Calculated properties

tetragonal MgZr$_{2}$ intermetallic (I4/mmm); r2SCAN; B$_{0}$: 62 GPa
monoclinic Sr$_{2}$GeAsN (P2$_{1}$/m); r2SCAN; B$_{0}$: 51 GPa
Nd2MgGe2 (P4/mbm); r2SCAN; B$_{0}$: 71 GPa
Lu(OH)Se (P21/m); r2SCAN; B$_{0}$: 72 GPa
tetragonal silver gold fluoride Ag$_{5}$AuF$_{8}$ (I$\bar{4}$); r2SCAN; B$_{0}$: 48 GPa
hexagonal dysprosium manganese copper phosphide Dy$_{2}$Mn$_{3}$Cu$_{9}$P$_{7}$ (P$\bar{6}$); r2SCAN; B$_{0}$: 120 GPa
W3Mo3B4 (Amm2); r2SCAN; B$_{0}$: 332 GPa
LaScZnAl (F-43m); r2SCAN; B$_{0}$: 62 GPa
tetragonal Mg$_{2}$GeSe$_{4}$ (I$\bar{4}$2m); r²SCAN+rVV10; B$_{0}$: 32 GPa
tetragonal LiUO$_{2}$(PO$_{4}$)·4H$_{2}$O (P4/n); r²SCAN+rVV10; B$_{0}$: 35 GPa
orthorhombic scandium indium sulfide ScIn$_{2}$S$_{4}$ (Imma); r2SCAN; B$_{0}$: 63 GPa
orthorhombic La$_{3}$SbAs$_{2}$ (Immm); r²SCAN+rVV10; B$_{0}$: 66 GPa